First-principles data

At the r2SCAN+rVV10 shifted to the HSE06 gap level, InScSe5Sr2 in Cmc21 shows an a-axis refractive index at 589 nm of 2.85, a b-axis refractive index at 589 nm of 2.74 and an index of refraction along c at a wavelength of 589 nm of 2.83. According to r2SCAN+U+rVV10 shifted to the HSE06 gap, nickel trifluoride in C2/m has a refractive index at 20° from [001] at a wavelength of 589 nm of 1.57, a n(589 nm) at 45° from the a axis of 1.85 and a b-axis refractive index at 589 nm of 1.94. According to r2SCAN+U+rVV10 shifted to the HSE06 gap, Br2Cl6K2Mn3 in R-3m has a refractive index at 589 nm (E ⊥ c) of 1.76 and an index of refraction along c at a wavelength of 589 nm of 1.75. At the r2SCAN shifted to the HSE06 gap level, BaO6TeV in P-31c shows a refractive index at 589 nm (E ⊥ c) of 1.99 and an index of refraction along c at a wavelength of 589 nm of 1.87. According to r2SCAN shifted to the HSE06 gap, CuO9P2Zn3 in C2/m has a refractive index at 45° from [001] at a wavelength of 589 nm of 1.73, a b-axis refractive index at 589 nm of 1.80 and a n(589 nm) at 16° from the a axis of 1.80. At the r2SCAN+rVV10 shifted to the HSE06 gap level, K2PuCl5 in Pnma shows an a-axis refractive index at 589 nm of 1.71, a b-axis refractive index at 589 nm of 1.73 and an index of refraction along c at a wavelength of 589 nm of 1.71. At the r2SCAN+rVV10 shifted to the HSE06 gap level, C12H12Cl3NO2 in P-1 shows a n(589 nm) at 57° from the a axis of 0.00, a refractive index at 25° from [001] at a wavelength of 589 nm of 1.97 and a n(589 nm) at 36° from the a axis of 2.10. At the r2SCAN+rVV10 shifted to the HSE06 gap level, Pb2HgO2Cl2 in C2/m shows a refractive index n for 589 nm light polarised normal to (001) of 2.28, a b-axis refractive index at 589 nm of 2.31 and an a-axis refractive index at 589 nm of 2.33. According to r2SCAN shifted to the HSE06 gap, CaNbO7Si2 in C2 has a refractive index at 32° from [001] at a wavelength of 589 nm of 1.89, a n(589 nm) at 22° from the a axis of 1.94 and a b-axis refractive index at 589 nm of 1.95. At the r2SCAN+rVV10 shifted to the HSE06 gap level, AlCs2NaSb2 in Ibam shows an a-axis refractive index at 589 nm of 3.30, a b-axis refractive index at 589 nm of 3.09 and an index of refraction along c at a wavelength of 589 nm of 3.57. At the r2SCAN shifted to the HSE06 gap + spin-orbit coupling level, Cr2O10Rb2U in P-1 shows a refractive index for 589 nm light polarised at an angle of 32° to the b-axis of 1.88, a n(589 nm) at 40° from the a axis of 1.94 and a refractive index at 3° from [001] at a wavelength of 589 nm of 1.98. At the r2SCAN+rVV10 shifted to the HSE06 gap level, BrCl6Rb2Sb in P-1 shows a n(589 nm) at 42° from the a axis of 1.95, a n(589 nm) at 48° from the a axis of 1.62 and a refractive index for 589 nm light polarised at an angle of 38° to the b-axis of 1.79.